formula, symmetry, method, lattice constant a [Å], lattice constant b [Å], lattice constant c [Å], density [g/cm³], mean distance to the nearest neighbour [Å], β of the conventional cell [°]
Pb2ZrTiO6, Cm, HSE06 hybrid DFT, 5.969, 5.796, 7.957, 7.835, 2.005, 90.46